Crystal & Space group & Case & Functional & ΔE_ads of undissociated H₂O at the RPBE level [eV] \\
\hline
YZr₃N₄ & Cmmm & (021) surface & RPBE & -0.44 \\
Y3NiRh & P21/m & (100) surface & RPBE & -0.66 \\
In3AsSe2 & Immm & (011) surface & RPBE & -0.14 \\
Ti₂Ge & I4/mcm & (101) surface & RPBE & -0.76 \\
MgPtIn & F4̄3m & (111) surface & RPBE & -0.53 \\